1. cubic Li3Co2Fe3O8 (space group Im-3m): r2SCAN+U largest atomic moment 3.95 μB, magnetisation 0.00 T
2. tetragonal La8Pd9Se12 (space group I-42d): r2SCAN meta-GGA density 7.46 g/cm³, energy above competing phases 132 meV/atom, cohesive energy 4.89 eV/atom
3. cubic Cu3Mn2Ta2O12 (space group Pn-3): r2SCAN+U volume 10.4 Å³/atom
4. orthorhombic NbRuSi2 (space group Pnnm): r2SCAN meta-GGA formation energy -0.65 eV/atom
5. ZrAuZn (space group P63/mmc): r2SCAN meta-GGA magnetic moment 0.00 μB/atom
6. Ba4Cu3O6(O2) (space group R3m): r2SCAN+U calculated band gap 1.13 eV
7. Ti2CO (space group R-3m), (0001) surface: r2SCAN meta-GGA work function 4.64 eV
8. triclinic Mg11InSe8S4 (space group P1), (100) face: r2SCAN meta-GGA surface energy 0.52 J/m2